Formula	Space group	System	Method	Result
Nb2Hf2CN3	P4/mmm, no. 123	-	r²SCAN	lattice constant a 4.478 Å; lattice constant c 4.515 Å
Mo2SrSi2C	P4/mmm, no. 123	P substitutional on C (PC), 1 out of 4	r²SCAN	lattice constant a 4.290 Å; lattice constant c 5.601 Å; mean distance from the doped site to its 4 nearest neighbours 2.297 Å; change in volume per atom 3.847 %
Hf3N2O3	Cmc2_1, no. 36	S substitutional on N (SN) (3-fold site), 1 out of 8	r²SCAN	lattice constant a 3.925 Å; lattice constant b 10.74 Å; lattice constant c 10.81 Å; mean distance from the doped site to its 3 nearest neighbours 2.486 Å; change in volume per atom 1.671 %
ordered PbSe0.25Te0.75	P-1, no. 2	Bi substitutional on Pb (BiPb) (next to 1 Se and 5 Te), 1 out of 16	r²SCAN	lattice constant a 4.512 Å; lattice constant b 7.943 Å; lattice constant c 7.915 Å; mean distance from the doped site to its 6 nearest neighbours 3.159 Å; change in volume per atom -0.084 %